Simulation summary

With r2SCAN+rVV10, we obtain for orthorhombic Al2SbAs [Pmn21, no. 31] a net spin moment of 0.00 μ_B/atom. With DFT-HSE06, we obtain for tetragonal CuZn2AlS4 [I-42m, no. 121] a net spin moment of 0.00 μ_B/atom. With DFT-r2SCAN, we obtain for tetragonal TaWAu [P4/mmm, no. 123] a net spin moment of 0.00 μ_B/atom. With r2SCAN+rVV10, we obtain for tetragonal Sr4PtBO3N [P4/nmm, no. 129] a net spin moment of 0.00 μ_B/atom.